DFT results

compound & system & method & remark & Ru 3d5/2 core-level binding energy relative to E_F (calibrated against one experimental peak) [eV] & Ru 3d5/2 CLS relative to the substrate component [eV] \\
\hline
bare Ru(0001) & surface Ru atom (bonded to H and 9 Ru, and to C of the adsorbate; level with the adsorbate-free surface's top heavy atom) beside intact adsorbed W(NtBu)2(NMe2)2, coverage 0.63 per nm² & RPBE ΔSCF on r2SCAN+rVV10 geometries & its lab check passed, but had no case like this; partly dissociated, with a bond stretched by over 18%; at best metastable, as a reacted form is lower & 279.72 & -0.28 \\